Computed values

Crystal & Space group & Case & Functional & Calculated energy gap [eV] & measured \\
\hline
SnI$_{3}$ & C2/m, no. 12 & - & HSE06+D3 & 2.56 & - \\
Zr6CuSi2 & P-62m & - & HSE & 0.00 & - \\
ZrSnTe$_{4}$ & I$\bar{4}$, no. 82 & - & HSE & 0.83 & - \\
CaBi$_{2}$SnO$_{6}$ & R3, no. 146 & - & HSE & 4.19 & - \\
Mg2SeTe & R-3m & at 2 GPa & B3PW91 & 1.65 & - \\
Y2Cu6B & Fm-3m & - & vdW-DF & 0.00 & - \\
Co$_{5}$NiPt$_{3}$ & P31m, no. 157 & - & HSE & 0.00 & - \\
Sc$_{2}$In$_{2}$AlN$_{5}$ & R$\bar{3}$m, no. 166 & - & PBE0 & 3.36 & - \\
PbGeO4 & P-421m & - & GGA-PBEsol & 0.00 & - \\
MgAl$_{2}$Se$_{4}$ & I$\bar{4}$2m, no. 121 & (001) biaxial strain, ε = +1.5% & QSGW & 4.01 & - \\
PbSe2 & Pa-3 & +2.4% biaxial strain in the (111) plane & GLLB-SC & 1.00 & - \\
CrB-type ZrSi & - & (010) biaxial strain, ε = +2% & HSE & 0.00 & unstrained ZrSi (phase not stated): band gap 0 eV (metallic, no gap) \\
InBN$_{2}$ & P$\bar{4}$m2, no. 115 & - & r²SCAN & 1.12 & - \\
rock-salt TiN & Fm-3m & - & PBEsol+DMFT & 0.00 & band gap 0 eV (rock-salt (B1), a metal, no gap) \\
CuGeNO & Pmc21 & - & HSE & 2.35 & - \\
Rb2LiMoF6 & Fm-3m & - & HISS & 5.63 & - \\
SrPbTi$_{2}$O$_{6}$ & Pmm2, no. 25 & - & HSE & 3.39 & Pb0.5Sr0.5TiO3 (alloy): optical gap 3.55 eV (film) \\
VHfS4 & P-6m2 & on the lattice of WHfS4 & AM05+SOC & 0.00 & - \\
CsRb$_{2}$At$_{3}$ & P$\bar{3}$m1, no. 164 & (0001) biaxial strain, ε = -0.5% & DSH & 5.49 & - \\
Sn$_{2}$TiSe$_{4}$Te$_{2}$ & C2/m, no. 12 & - & HISS & 0.00 & - \\
CsIF6 & R-3 & -2% biaxial strain in the (10-10) plane & evGW0@r2SCAN & 7.32 & - \\
Ca$_{3}$PBr$_{3}$ & Pm$\bar{3}$m, no. 221 & -1.5% [001] uniaxial strain & HSE & 2.46 & - \\
Na$_{3}$BrF$_{2}$ & P$\bar{3}$m1, no. 164 & - & HSE & 3.89 & - \\
HfPtAu$_{2}$ & P4/mmm, no. 123 & - & HSE & 0.00 & - \\